{"formula": "2H-MoSe2", "sg": "P63/mmc", "case": "interstitial Au", "xc": "r2SCAN+rVV10", "shortest Au–Se bond length, q = +1 [Å]": 2.32, "shortest Au–Se bond length, q = 0 [Å]": 2.63}
{"formula": "wurtzite cadmium selenide", "case": "Au_Cd", "xc": "HSE06", "shortest Au–Se bond length, q = -1 [Å]": 2.60, "gold displacement from the lattice site in the -1 charge state [Å]": 0.06}